Simulation summary

## ScCm7Mo6O30 in No. 1
r²SCAN+U results
heat of formation: -2.79 eV atom⁻¹